DFT results

Calculations on PbSiGe6 [I-4] (ε_biax = +2% in the (001) plane) with r²SCAN yield a density of states within about 0.2 eV of the Fermi energy of 0.016 states/eV per atom, a strain energy per atom of 6.957 meV atom⁻¹ and an average in-plane stress (tensile positive) of 2.213 GPa. With HSE06+BSE, we obtain for Be2SiCN4 [I2_12_12_1] a refractive index at 589 nm including excitonic effects of 2.159. With EAM (force field), we obtain for CoCu3 [R-3m] (on the lattice of CoPt3) a lowest zone-center optical phonon frequency (negative if imaginary) of 25.62 cm^-1. With GGA-PBEsol, we obtain for Zn4SSe3 [I-42m] (+2% uniaxial strain along [001]) a strain energy per atom of 1.407 meV atom⁻¹ and a uniaxial tensile stress (negative in compression) of 1.073 GPa.